DFT results

r²SCAN gives a Ga atom (bonded to 4 O; 3.96 Å from the defect) at an O vacancy holding one H (charge -1; as H on metal; the missing O was bonded to 2 In and 1 Ga; nearest metals Ga at 1.7 Å, In at 2.6 Å, Ga at 3.2 Å, Zn at 3.3 Å and In at 3.5 Å) in low-density amorphous structure of InGaZnO4 at 4.75 grams per cubic centimetre (remark: such values missed their lab check; a learned potential made the glass; it may ionize in a larger cell; metals trap two of the electrons, and in HSE06 such forms are almost never as stable as charge +1) a quadrupole coupling C_Q of ⁷¹Ga of 20.3 MHz and a field-gradient asymmetry η of 0.53. r²SCAN gives a Ga atom (bonded to 4 O at 1.78 to 1.88 Å) in Ga2O3 with an amorphous structure (melt-quench model no. 3, without defects) (remark: such values missed their lab check; a learned potential made the glass; the sign means little, as η is near 1) a quadrupole coupling C_Q of ⁷¹Ga of 17.2 MHz and a field-gradient asymmetry η of 0.90.